First-principles data

Formula  Symmetry  Method  Result
KMnCrCl6  P-31c, no. 163  r2SCAN+U+rVV10  average Bader volume of K 21.6 Å³; average Bader volume of Mn 11.3 Å³; average Bader volume of Cr 9.1 Å³; average Bader volume of Cl 31.2 Å³
MgNi4Sn  F-43m, no. 216  r2SCAN meta-GGA  shear modulus 50.1 GPa; Young modulus 136 GPa; negative ratio of transverse to axial strain 0.35; density 7.98 g cm⁻³; bulk modulus under hydrostatic loading 153 GPa; universal anisotropy index A^U 0.13
Ti6AlC4  Cmcm, no. 63  r2SCAN meta-GGA  N(EF) 0.41 per eV per atom
Ti3Ru2Au  P4/mmm, no. 123  r2SCAN meta-GGA  electric field gradient Vzz at Ru 2.21 ×10²¹ V/m²; quadrupole asymmetry parameter for ruthenium 0.00; Ru NQCC (absolute value) 24.5 MHz; highest nuclear quadrupole resonance frequency of ruthenium 7.36 MHz